formula & space group & case & theory & remark & result \\
\hline
WRu$_3$SiGe & I4/mmm, No. 139 & - & SCAN+rVV10 & doubtful: it includes the strain energy of another functional's geometry & formation energy from the elements -0.35 eV/atom \\
RhCu$_5$ & R32, No. 155 & V$_\text{Rh}$ (q = 0) defect, 24-atom supercell, Cu-rich conditions & r²SCAN & - & energy of formation 1.22 eV \\
In$_2$SnBi$_2$ & C2/m, No. 12 & - & MACE-MPA-0 (machine-learned potential) & doubtful & formation energy from the elements 0.02 eV/atom \\
KAsF6 & C2/m & (010) surface, 11.5 Å film & r²SCAN+D4+SOC & doubtful: it includes the strain energy of another functional's geometry & surface energy 0.13 J/m² \\